PBEsol + Boltzmann transport with a constant mean free path predicts that InTaSe2 [P-6m2, #187] (r2SCAN-relaxed structure) (remark: not checked against measurements; the lattice has imaginary phonons at 295 K in one or more functionals) has a transverse Lorentz-force magnetoresistance Δρ/ρ (mean over three axes, B × MFP = 100 T nm) of 1.1 %, a transverse Lorentz-force magnetoresistance Δρ/ρ (mean over three axes, B × MFP = 1000 T nm) of 35 %, a three-axis-averaged longitudinal orbital magnetoresistance at Bλ = 100 T·nm of 0.39 % and a three-axis-averaged longitudinal orbital magnetoresistance at Bλ = 1000 T·nm of 7.7 %. optB88-vdW//rev-vdW-DF2 predicts that the reaction SiIOC(CH3)(CHC(CH3)(O))* → SiOC(CH3)(CHC(CH3)(O))* + I* on Si-terminated NiSi2(111) (remark: not checked against measurements) has a Δ_rE for separately adsorbed species of -0.08 eV. r2SCAN+rVV10 predicts that GaMe3 adsorbed on bare β-Si3N4(0001) (coverage 0.67 per nm², reacted: split into Ga (on N) and 3 × CH3 (on Si), 3 Ga-C bonds opened) (remark: the surface is metastable, as it has a lower form) has a length of the shortest adsorbate-to-surface Ga-N bond of 1.93 Å and a length of the shortest adsorbate-to-surface C-Si bond of 1.86 Å. ωB97M-V//ωB97X-D3(BJ) gives the gas-phase dissociation Se(vinyl)Cl⁻ → Se(vinyl) + Cl⁻ (remark: not checked against measurements) a dissociation energy at 0 K of 0.58 eV. HSE06 on r2SCAN geometries predicts that an O atom (bonded to 1 In and 3 Ga; to 2 In and 2 Ga without the defect; 2.12 Å from the defect) at an O vacancy (charge 0; the missing O was bonded to 1 In and 2 Ga; nearest metals In at 1.6 Å, Ga at 1.7 Å, Ga at 2.1 Å, Ga at 3.5 Å and Ga at 3.7 Å) in a-In–Ga–Zn–O with cation ratio In:Ga:Zn = 1:2:1 (remark: such values missed their lab check; a learned potential made the glass) has an electric quadrupole coupling constant C_Q of the O-17 nucleus of 2.69 MHz. HSE06 on r2SCAN geometries gives a Ga atom (bonded to 4 O; 3.21 Å from the defect) at interstitial H (charge -1; as H on metal; nearest metals In at 1.8 Å, In at 1.9 Å, Ga at 3.1 Å, Ga at 3.2 Å and Zn at 3.4 Å) in InGaZnO4 (amorphous) (remark: such values missed their lab check; a learned potential made the glass; usually not the lowest form at this charge; includes a lasting rearrangement of the glass) a ⁷¹Ga quadrupolar coupling constant C_Q of 13.5 MHz. PBEsol on HSE06 geometries predicts that a Cu–F defect pair (Cu_{Zn}–F_{O}) in B4 ZnO (charge +1, spin 1/2, about Cs symmetry, nucleus: Zn with 4 O at 1.96 to 2.00 Å, 3.1 Å from the atom with the most spin, mean of 2 alike) has a quadrupole coupling constant of ⁶⁷Zn of 4.59 MHz and a net spin within the atom's Voronoi cell of 0.004 electrons. ωB97X-D3(BJ) predicts that the transition state of the gas-phase ligand exchange Ga(CH3)3 + SiCl4 → Ga(CH3)2Cl + SiCl3CH3 (singlet path) has an interatomic distance R(Si-C) of the incipient bond of 2.33 Å and a Si–C Mayer bond order (forming bond) of 0.56. r²SCAN gives H at the Σ3 STGB (boundary plane (111), tilt axis [1-10]) in bcc Mo (interstitial, 5.82 solute atoms/nm²) a shortest H–Mo interatomic distance of 2.01 Å, a Bader charge on the hydrogen solute of -0.45 e and a grain boundary expansion relative to the clean boundary, measured along the boundary normal of 0.10 Å. scalar-relativistic r2SCAN gives an isolated pair of neutral Rh and Sb atoms (lowest electronic state found, relative to the separate atoms) (remark: not checked against measurements) a V(r = 0.35 Å) of 8786.4 eV, a V(r = 0.4 Å) of 6055.8 eV, a V(r = 0.45 Å) of 4371.4 eV, a V(r = 0.5 Å) of 3253.3 eV, a V(r = 0.6 Å) of 1856.8 eV and a V(r = 0.7 Å) of 1064.2 eV. r2SCAN-D4/SMD//B3LYP-D4 with 12 explicit outer waters predicts that the aqueous half-reaction [Pt(OH)6]²⁻ + 2 H⁺ + 2 e⁻ ⇌ [Pt(OH)4]²⁻ + 2 H2O (remark: the method's mean absolute error on like measurements is 0.30 V) has a standard half-cell reduction potential versus SHE of 0.49 V. r²SCAN predicts that polar orthorhombic (Pca21) ZrO2 with Ca on 3.12% of the cation sites and compensating vacancies on 1.56% of the O sites (σ = 0, Zr31CaO63 SQS (one configuration), monodomain, direction 1 = longest axis, direction 3 = +P defined from the fluorite structure) (remark: not checked against measurements) has a 33 component of the piezoelectric stress tensor e of -1.29 C/m2, a 31 component of the piezoelectric stress tensor e of -1.59 C/m2, a 32 component of the piezoelectric stress tensor e of -1.83 C/m2, a 15 component of the piezoelectric stress tensor e of -0.26 C/m2 and a 24 component of the piezoelectric stress tensor e of 0.69 C/m2. PBEsol gives Ta-substituted orthorhombic Pca2_1 ZrO2 (Ta on 12.5% of cation sites) compensated by vacancies on 3.12% of cation sites (no applied stress, Zr27Ta4O64 quasirandom supercell (one configuration), homogeneous reversal via polar-spacer layer interchange) (remark: not checked against measurements) a barrier height for polarization switching of 43.3 meV per formula unit, an E_reversed − E_initial (dopants fixed in place) of 3.5 meV per formula unit and a P_s along c (ΔP/2) of 54.2 μC/cm². harmonic transition-state theory on optB88-vdW//rev-vdW-DF2 predicts that the reaction C2* → 2 C* on N/Ti-terminated TiN(100) (remark: the same calculation in rev-vdW-DF2 missed its lab check on barriers) has a log10 of the rate constant of the forward reaction in s⁻¹ at 200 °C of -5.4, a log10 of the rate constant of the forward reaction in s⁻¹ at 300 °C of -2.3, a log10 of the rate constant of the forward reaction in s⁻¹ at 400 °C of -0.1 and a log10(k_rev/s⁻¹) at 300 °C, per site at unit coverages of 7.5. TASK gives interstitial-type O defect near the boundary of non-crystalline HfO2 on non-crystalline SiO2 (2.2 Å into the amorphous SiO2 from interface 2, bonded to 1 O + 1 Si at charge 0, bonded to 1 Hf + 1 Si at charge -2) (remark: one site in one model; shallow levels aren't counted; includes a wider rearrangement of the stack; the defect moves or rebonds away from this site) a preferred charge state for a Fermi level at the valence band top of amorphous HfO2 of 0.00 e and a stable charge state with the Fermi level at the conduction band minimum of a-HfO2 of -2 e. B2GP-PLYP-D3(BJ)//ωB97X-D3(BJ) predicts that the gas-phase ion-pair formation e⁻ + CoCp(CO)(N2) → CoCp(N2)⁻ + CO⁺ + e⁻ (remark: not checked against measurements; the double hybrid and the other functionals disagree; a ground state's spin is unsure) has a thermodynamic threshold energy at 0 K of 15.94 eV. scalar-relativistic ωB97M-V predicts that a free pair of neutral chlorine and potassium atoms (lowest-energy state found, zero impact parameter, as a function of c.m. collision energy) (remark: not checked against measurements) has a r_min(E = 1000 eV) of 0.4534 Å and a r_min(E = 3000 eV) of 0.2927 Å. ωB97M-V without VV10//ωB97X-D3(BJ) gives gaseous ZrCl3(OtBu) (name: (tert-butoxo)trichlorozirconium) an electric dipole moment of 4.03 D. rev-vdW-DF2 predicts that the dissociation of adsorbed AlH3 into adsorbed AlH2 and H on Rh(111) has an Al-H bond length in the transition state (breaking bond) of 2.37 Å, a TS imaginary mode frequency with a frozen slab (absolute value) of 362 cm⁻¹, a total net Bader charge of the adsorbed species in the TS geometry of 0.98 e and a ΔE_ZPE‡ for the forward reaction of -0.04 eV. r²SCAN predicts that interstitial H in amorphous Ga2O3 (charge +1, as a hydroxyl whose O is bonded to Ga at 1.87 Å, Ga at 1.91 Å, with the next O 1.73 Å from H) (remark: a learned potential made the glass; this method's wavenumbers just missed their lab check) has an O-H stretching vibration wavenumber without anharmonic correction of 3482 cm⁻¹, an O–H distance of 0.975 Å and a Bader charge on H of 0.63 e. a collision-limit estimate on ωB97M-V//PBE0-D3(BJ) gives the gas-phase reaction ReMe(CO)5 → Re(CO)5 + Me (remark: not checked against measurements) an upper bound on log10(k∞/s⁻¹) at 200 °C of -8.2, an upper bound on log10(k∞/s⁻¹) at 300 °C of -3.5 and an upper bound on log10(k∞/s⁻¹) at 400 °C of -0.3. ωB97M-V//r2SCAN+rVV10 gives the reaction N-H* + N-GaMe2* → (N)2GaMe* + CH4 (later ligand exchange; following N-H* + GaMe3 → N-GaMe2* + CH4; the grafted Ga is bonded to one N and one NH2 of the surface) on GaN(10-10) with NH2 on every surface Ga and H on every surface N, one per atom (in-plane supercell area 0.99 nm²) (remark: not checked against measurements) a reaction energy to separated products at the most favorable site found of 0.65 eV. r2SCAN on r2SCAN+rVV10 geometries predicts that a Si atom (bonded to 3 Cl and Si, and to O of the surface) of intact adsorbed Si2Cl6 on OH-terminated amorphous Al2O3 (7.2 OH nm⁻²) (adsorption density 0.90 nm⁻²) (remark: one small patch, and a learned potential made the glass; the surface is metastable, as it has a lower form; a bond of the surface opens) has a Q_Bader of Si (ground state) of 2.39 e, a Bader charge on Si in the core-hole state, including the charge of the hole of 1.52 e and an extra electrons in the adsorbate's Bader volumes with the core hole relative to the ground state (overestimate of charge transfer) of 0.22. PBEsol predicts that Ir3 cluster on Ta(110) (before reaction with the surface) (remark: the same calculation in r2SCAN+rVV10 missed its lab check) has an energy of the heaped or upright form less the flat-lying form of 3.78 eV.